DFT results

When TiV$_{4}$W$_{8}$Hg$_{2}$ (P2$_{1}$/c) is calculated with DFT-r2SCAN, the net magnetic moment μ is 0.0 μB/atom.